First-principles data

We ran DD-PBE0 on V_O in a-InGaZnO4 (cooling rate 270 K/ps) (168-atom supercell, sample 7, E_F at the CBM, referenced to ½O2) (remark: a learned potential made the glass; not checked against measurements) and found that its formation energy at the most stable site in charge state 0 is 2.57 eV.